First-principles data

crystal & case & theory & remark & magnitude of the energy change of the defect from one domain to the other [eV] \\
\hline
Al substituting for Hf paired with an O vacancy at the 180° domain wall on (010) in polar orthorhombic (Pca2₁) HfO2 & wall conserving the tetragonal pattern and polar-layer registry, q = +1 complex involving a 3-coordinate O site, at (0, 0, 0) and (-0.25, -0.25, 0.25) in the paraelectric parent cell, one per 53 Å² of wall & PBEsol on r2SCAN+rVV10 geometries & not checked against measurements; uncorrected for its images' field, which can attract the wall & 0.035 \\